trigonal MgMoNbC in P-3m1, trigonal; DFT-PBEsol; K_0: 135 GPa
ZrFePt4 in F-43m; EAM (force field); K_0: 204 GPa
cubic Sn3Gd in Pm-3m, cubic; DFT-PBEsol (remark: not the ground state); K_0: 64 GPa
BaAuF5 in P-1; DFT-PBEsol; K_0: 15 GPa
Ti5Pb in Cmmm; DFT-HSE06; K_0: 116 GPa
monoclinic ordered CaAl1.5Ga0.5Te4 in C2, monoclinic; PET-OMAD-S (machine-learned potential) (remark: doubtful: it relaxed to a cell whose proportions differ from the given one's by over 8%); K_0: 21 GPa
Cs3KF4 in R3m; SevenNet-l3i5 (machine-learned potential); K_0: 17 GPa
tetragonal GaNi9Sc2 in P4/mmm, tetragonal; DFT-r2SCAN (remark: doubtful); K_0: 173 GPa
monoclinic Pt4CoFe3 in C2/m, monoclinic; EAM (force field); K_0: 219 GPa
hexagonal Rh7V in P-6m2, hexagonal, lattice fixed to that of VCo7; SevenNet-l3i5 (machine-learned potential); K_0: 209 GPa
Fe2Pt2PdMn2Ni in C2/m; DFT-HSE06 (remark: doubtful: it relaxed to a cell whose proportions differ from the given one's by over 8%); K_0: 147 GPa
tetragonal SnMg2S4 in I-42m, tetragonal; SG4; K_0: 27 GPa
tetragonal CoRuSi in P4/nmm, tetragonal; DFT-PBEsol; K_0: 252 GPa
rhombohedral InNi2PtSc4 in R-3m, rhombohedral; DFT-PBEsol; K_0: 113 GPa
cubic Al4Cu3Pt in Im-3m, cubic; DFT-r2SCAN; K_0: 155 GPa
rhombohedral Ag3Na3As2 in R-3m, rhombohedral; MACE-MPA-0 (machine-learned potential); K_0: 31 GPa
tetragonal TaK3Se4 in I-42m, tetragonal; DFT-PBEsol; K_0: 16 GPa
GdCu2O4 in I41/a; MACE-MPA-0 (machine-learned potential); K_0: 149 GPa
rhombohedral ZrScP2 in R-3m, rhombohedral; DFT-PBEsol; K_0: 124 GPa
monoclinic Cu5Al in P2/m, monoclinic; MACE-MPA-0 (machine-learned potential); K_0: 128 GPa
CoSb2O6 in P-31m; DFT-PBEsol; K_0: 146 GPa
rhombohedral AgLiC2N2 in R-3m, rhombohedral; DFT-PBEsol; K_0: 33 GPa
orthorhombic Ni3Pt2CoFe2 in Pmmm, orthorhombic; MACE-MPA-0 (machine-learned potential); K_0: 208 GPa
rhombohedral AlCo4Mn2Si in R-3m, rhombohedral; DFT-r2SCAN; K_0: 219 GPa
hexagonal NiCaSi2 in P6_3/mmc, hexagonal; DFT-HSE06; K_0: 87 GPa
orthorhombic ordered Cd0.5Mg0.5Se0.5Te0.5 in Pmn2_1, orthorhombic, lattice fixed to that of HgMgSeTe; DFT-r2SCAN; K_0: 43 GPa
trigonal LiRbGeF6 in P312, trigonal; DFT-PBEsol; K_0: 30 GPa
tetragonal AlGa2P2As in I4/mmm, tetragonal; BEEF-vdW; K_0: 79 GPa
tetragonal AlCdRh4Sc2 in P4/mmm, tetragonal, lattice fixed to that of Sc2Rh4TlAl; DFT-r2SCAN; K_0: 154 GPa
vacancy-ordered double perovskite rubidium hexachlorostannate in Fm-3m, cubic; PET-OMat-S (machine-learned potential); K_0: 10 GPa
trigonal Hf2TiS2Se4 in P3m1, trigonal, at 0.5 gigapascals; rVV10; K_0: 41 GPa
rhombohedral Sn6AuAg2Ni3Pd3 in R3, rhombohedral; PET-OMat-S (machine-learned potential); K_0: 105 GPa